DFT results

Q: What does DFT-PBE give for GeSi2O6 (space group C222) (-1.5% biaxial strain in the (001) plane, other dimensions held) (remark: doubtful)?
A: The hole eff. mass (directional harmonic avg.) is 2.699 m_e.

Task: estimate the DFT-PBE result for GaAlB2N4 (space group P1) (P1 order with 58% unlike pairs).
Answer: hole eff. mass (directional harmonic avg.) 2.080 m_e

Q: What does DFT-PBE give for trigonal ordered SnS1.8Se0.2 (space group P3m1, trigonal)?
A: The hole eff. mass (directional harmonic avg.) is 0.542 m_e.

Task: estimate the DFT-PBE result for orthorhombic TaVS5 (space group Pmn21, orthorhombic).
Answer: hole eff. mass (directional harmonic avg.) 1.143 m_e

Task: estimate the DFT-PBE result for trigonal Pb2Hg2S3Se (space group P3m1, trigonal) (at 4.5 GPa).
Answer: hole eff. mass (directional harmonic avg.) 0.278 m_e

Task: estimate the revPBE+D3(BJ) result for rhombohedral PbCdSSe (space group R3m, rhombohedral) (at 1 GPa).
Answer: hole eff. mass (directional harmonic avg.) 0.442 m_e

Task: estimate the DFT-PBE result for rhombohedral YLuO3 (space group R32, rhombohedral) (remark: doubtful).
Answer: hole eff. mass (directional harmonic avg.) 2.003 m_e

Q: What does DFT-PBEsol give for tetragonal KYHf2O6 (space group P4/mmm, tetragonal) (remark: doubtful)?
A: The hole eff. mass (directional harmonic avg.) is 1.245 m_e.

Q: What does DFT-r2SCAN give for Sc2AlN3 (space group R3)?
A: The hole eff. mass (directional harmonic avg.) is 0.539 m_e, the shear modulus (VRH average) is 65.29 GPa, the Hill-averaged Young's modulus is 171.7 GPa, the elastic stiffness constant C11 is 265.5 GPa and the elastic stiffness constant C12 is 171.8 GPa.

Q: What does rev-vdW-DF2 give for monoclinic WMo3Se2Te6 (space group Cm, monoclinic) (-0.5% uniaxial strain along [010])?
A: The hole eff. mass (directional harmonic avg.) is 2.133 m_e, the ΔE vs. the undeformed cell is 0.271 meV atom⁻¹ and the σ_uniaxial (tensile > 0) is -0.660 GPa.

Task: estimate the DFT-r2SCAN result for trigonal ordered AlP0.5As0.5 (space group P3m1, trigonal).
Answer: hole eff. mass (directional harmonic avg.) 0.384 m_e

Task: estimate the PW91 result for rhombohedral BiAlO3 (space group R3c).
Answer: hole eff. mass (directional harmonic avg.) 1.542 m_e

Q: What does PBE+D3(BJ) give for wurtzite cadmium sulphide (space group P63mc, hexagonal) (+4.5% shear strain between [11-20] and [0001])?
A: The hole eff. mass (directional harmonic avg.) is 0.330 m_e, the ΔE vs. the undeformed cell is 2.175 meV atom⁻¹ and the τ is 0.605 GPa.
In the lab, unstrained CdS (wurtzite, P63mc) shows a hole mass of 0.8 m_e.

Q: What does DFT-r2SCAN give for monoclinic InGa3Al2N6 (space group Cm, monoclinic) (+1% uniaxial strain along [010])?
A: The hole eff. mass (directional harmonic avg.) is 0.548 m_e, the ΔE vs. the undeformed cell is 1.017 meV atom⁻¹ and the σ_uniaxial (tensile > 0) is 2.779 GPa.

Q: What does DFT-PBE give for rhombohedral NaLiTaNbO6 (space group R3, rhombohedral)?
A: The hole eff. mass (directional harmonic avg.) is 2.954 m_e.

Task: estimate the DFT-PBEsol result for rhombohedral MgZnSn2O6 (space group R3, rhombohedral).
Answer: hole eff. mass (directional harmonic avg.) 2.028 m_e, shear modulus (VRH average) 63.50 GPa, Hill-averaged Young's modulus 167.7 GPa, elastic stiffness constant C11 289.2 GPa and elastic stiffness constant C12 135.8 GPa

Q: What does DFT (LDA) give for Ta3NbO10 (space group Pm) (+1.6% biaxial strain in the (001) plane) (remark: doubtful)?
A: The hole eff. mass (directional harmonic avg.) is 2.154 m_e.

Q: What does WC give for orthorhombic YSc2InN4 (space group Pmm2, orthorhombic) (+2% biaxial strain in the (001) plane)?
A: The hole eff. mass (directional harmonic avg.) is 0.340 m_e.

Task: estimate the DFT-PBEsol result for monoclinic In2Al2S3Se (space group Pm, monoclinic) (-1.5% biaxial strain in the (010) plane).
Answer: hole eff. mass (directional harmonic avg.) 0.471 m_e, ΔE vs. the undeformed cell 3.424 meV atom⁻¹ and mean in-plane normal stress in the tension-positive convention -1.661 GPa

Task: estimate the DFT-PBEsol result for monoclinic TaVO5 (space group Pm, monoclinic).
Answer: hole eff. mass (directional harmonic avg.) 1.944 m_e

Q: What does mBJ give for Ti2N2O (space group Cmc21) (+1.2% shear strain between [100] and [001]) (remark: doubtful)?
A: The hole eff. mass (directional harmonic avg.) is 2.259 m_e.

Q: What does DFT-PBEsol give for trigonal ordered AlP0.5Sb0.5 (space group P3m1, trigonal) (-1.5% uniaxial strain along [11-20]) (remark: doubtful: the gap is so narrow that the bands may be inverted)?
A: The hole eff. mass (directional harmonic avg.) is 0.266 m_e.

Task: estimate the DFT-r2SCAN result for rhombohedral RbPt2S3 (space group R-3m, rhombohedral).
Answer: hole eff. mass (directional harmonic avg.) 1.239 m_e

Q: What does DFT-PBE give for AgAuF4 (space group I4/mcm)?
A: The hole eff. mass (directional harmonic avg.) is 3.226 m_e.

Task: estimate the LDA+SOC result for trigonal InGa3Se3S (space group P3m1, trigonal) (at 4 GPa).
Answer: hole eff. mass (directional harmonic avg.) 0.237 m_e

Q: What does DFT-PBE give for trigonal Sc2InN3 (space group P-3m1, trigonal) (+1% uniaxial strain along [0001])?
A: The hole eff. mass (directional harmonic avg.) is 0.411 m_e.

Q: What does AM05 give for monoclinic silicon dioxide (space group C2/c, monoclinic) (+1.6% biaxial strain in the (010) plane, other dimensions held) (remark: doubtful)?
A: The hole eff. mass (directional harmonic avg.) is 1.918 m_e.

Q: What does DFT (LDA) give for rhombohedral zinc orthotellurate (space group R3, rhombohedral)?
A: The hole eff. mass (directional harmonic avg.) is 1.851 m_e.

Task: estimate the DFT-PBEsol result for orthorhombic tungsten trisulphide (space group Cmce, orthorhombic).
Answer: hole eff. mass (directional harmonic avg.) 0.435 m_e

Q: What does mBJ give for orthorhombic Al8AsPSb6 (space group Amm2, orthorhombic) (remark: doubtful)?
A: The hole eff. mass (directional harmonic avg.) is 0.381 m_e.

Task: estimate the r2SCAN+rVV10 result for tetragonal ordered Ge0.5Sn0.5O (space group P4mm, tetragonal).
Answer: hole eff. mass (directional harmonic avg.) 1.093 m_e

Q: What does LAK give for cubic BZO (space group Pm-3m, cubic) (remark: doubtful)?
A: The hole eff. mass (directional harmonic avg.) is 1.320 m_e.